First-principles data

MgPd6Ga8, (10-11)-oriented film, ca. 12 Å thick, in the ordered crystal's own setting, outermost Ga sites occupied by Sn | r²SCAN | electron work function 4.57 eV